Simulation summary

hybrid DFT (HSE06) run on MgIn2Se4 (P-42m), neutral Cu interstitial, 28-atom cell finished: theoretical max. energy gap near E_F = 1.706 eV, theoretical highest occupied to lowest unoccupied eigenvalue gap = 0.000 eV
DFT (PBEsol) run on tetragonal Hf2CN (P4/nmm, tetragonal), (110) slab, t_film = 6.8 Å finished: γ_surf = 1.80 J/m2
DFT (LDA) run on trigonal LaAu2AgAl2 (P-3m1, trigonal) finished: average DOS within approximately ±0.2 eV of the Fermi level = 0.513 states/eV per atom
DFT (PBEsol) run on rhombohedral Y8As4PSe3 (R-3m, rhombohedral), neutral Y vacancy (next to 3 As, 1 P and 2 Se), pure-element reservoirs, 32-atom supercell finished: defect formation enthalpy ΔH_f = 3.80 eV
DFT (r2SCAN) run on Mo4Cr3 (I4/mmm), (100) surface, 7.5 Å film finished: average DOS within approximately ±0.2 eV of the Fermi level = 0.950 states/eV per atom
DFT (LDA) run on AlBN2 (P-4m2), neutral N vacancy (next to 2 Al and 2 B), 32-atom cell, from the pure elements (remark: doubtful: it includes the strain energy of another functional's geometry) finished: defect formation enthalpy ΔH_f = 5.42 eV
DFT (r2SCAN) run on tetragonal Sc2TiRh5B2 (P4/mbm, tetragonal), Hf-for-Sc substitution, site fraction 1/8 finished: average DOS within approximately ±0.4 eV of the Fermi level = 0.294 states/eV per atom
DFT (r2SCAN) run on LaHf2Ir2 (I4/mmm), (100) surface, 6.7 Å film finished: average DOS within approximately ±0.2 eV of the Fermi level = 0.966 states/eV per atom
DFT (PBEsol) run on orthorhombic YGeBi (Cmcm, orthorhombic), (001) slab, t_film = 10.4 Å finished: average DOS within approximately ±0.2 eV of the Fermi level = 0.467 states/eV per atom
r²SCAN+SOC run on orthorhombic ZrRuIn (Cmcm, orthorhombic), (010) slab, t_film = 11.8 Å finished: work function Φ = 3.92 eV
DFT (PBEsol) run on tetragonal NdFe2Si2 (I4/mmm, tetragonal), (101) slab, t_film = 7.3 Å finished: γ_surf = 2.34 J/m2
hybrid DFT (HSE06) run on Ge2AlTaO6, Bi-for-Ge substitution in a sheet, site fraction 1/6 (remark: doubtful) finished: electron affinity χ = 2.62 eV
SevenNet-l3i5 (machine-learned potential) run on tetragonal Sc4Ga2O (I4/mmm, tetragonal) finished: formation energy from the elements = -1.22 eV atom⁻¹
optB86b-vdW run on RhCu2Al3 (P4/mmm), Si substituting for Al (next to 6 Al, 4 Cu and 4 Rh), 1 in 12 finished: average DOS within approximately ±0.4 eV of the Fermi level = 0.336 states/eV per atom
MS0 run on full-Heusler HfNi2Sn, Ti-for-Hf substitution, site fraction 1/8 finished: average DOS within approximately ±0.4 eV of the Fermi level = 0.500 states/eV per atom
PBE0-1/3 run on BaSrCa4P2Sb2 (I4mm) finished: excess enthalpy over a mechanical mixture of P4mm BaCa2PSb and P4mm SrCa2PSb = 4.759 meV per atom
vdW-DF3-opt1 run on cubic SrTl3 (Pm-3m, cubic), (111) slab, t_film = 8.4 Å finished: work function Φ = 3.45 eV
vdW-DF2 run on SrNi2Ge2 (I4/mmm), (101) surface, 15.3 Å film finished: average DOS within approximately ±0.2 eV of the Fermi level = 0.537 states/eV per atom
r²SCAN+D3(BJ) run on rhombohedral Li2TeI6 (R-3, rhombohedral), freestanding sheet, 1-layer slab finished: ionization potential = 6.68 eV
DFT (LDA) run on cubic SrPb3O4 (Pm-3m, cubic) (remark: doubtful: it includes the strain energy of another functional's geometry) finished: excess enthalpy over a mechanical mixture of Fm-3m SrO and Fm-3m PbO = -32.15 meV per atom
PET-OMat-S (machine-learned potential) run on orthorhombic Ti2NbCo3 (Imma, orthorhombic) finished: compression modulus = 177 GPa
hybrid DFT (HSE06) run on orthorhombic Rb4Zn2PbSn (Amm2, orthorhombic) finished: m_h* (harmonic average over directions) = 1.030 m₀
DFT (PBEsol) run on hexagonal Mg3PtPd2Zn3 (P-62m, hexagonal), neutral O interstitial, 27 atoms/cell finished: average DOS within approximately ±0.4 eV of the Fermi level = 0.302 states/eV per atom
DFT (r2SCAN) run on Nb6WRh (Pm-3), neutral W vacancy, 32-atom cell, from the pure elements finished: defect formation enthalpy ΔH_f = 2.83 eV